Computed values

With r2SCAN+rVV10, we obtain for a substrate-free Hf0.5Zr0.5O2 film with a thickness of 8 cation layers, cut parallel to the (101) plane of the polar Pca21 crystal (polar axis c, Hf and Zr in alternate planes, with 2 × (O replaced by 2 F) on each face per 37 Å² cell) (remark: not checked against measurements; it may have no barrier to the lower form; only metastable) an average bond length in cation layer 1 from the positive polar surface of 2.080 Å, an average bond length in cation layer 2 from the positive polar surface of 2.140 Å, an average bond length in cation layer 3 from the positive polar surface of 2.129 Å, an average bond length in cation layer 4 from the positive polar surface of 2.122 Å, an average bond length in cation layer 5 from the positive polar surface of 2.127 Å and an average bond length in cation layer 6 from the positive polar surface of 2.117 Å.